Calculated properties

[r2SCAN+rVV10] YCuSnTeSe2 [Cmcm, orthorhombic]: Y 4d orbital occupancy per atom = 1.9, Cu 3d orbital occupancy per atom = 9.7, normalized first moment of the occupied Cu 3d projected density of states about the VBM = -2.51 eV, Sn 5s orbital occupancy per atom = 1.9, normalized first moment of the occupied Sn 5s projected density of states about the VBM = -6.20 eV, Sn 5p orbital occupancy per atom = 1.7
[r2SCAN+rVV10] LiBaP [P-6m2]: Ba 5p orbital occupancy per atom = 6.0, normalized first moment of the occupied Ba 5p projected density of states about the VBM = -13.06 eV, P 3p orbital occupancy per atom = 4.9, normalized first moment of the occupied P 3p projected density of states about the VBM = -1.11 eV